Computed values

Task: estimate the binary-encounter-Bethe (BEB) theory on Hartree-Fock orbitals with an ωB97M-V threshold result for gaseous Co(NH2)(iPr-amd) (name: amido(N,N'-diisopropylacetamidinato)cobalt) (remark: not checked against measurements; its ionization threshold is unsure).
Answer: σ_max (total electron-impact ionization) 29.2 Å² and electron ionization (EI) cross-section peak energy 82 eV

Q: What does binary-encounter-Bethe (BEB) theory on G0W0 levels//ωB97X-D3(BJ) give for gaseous CFClI (name: chlorofluoroiodomethyl radical) (remark: this method missed its lab check)?
A: The σ_max (total electron-impact ionization) is 11.1 Å².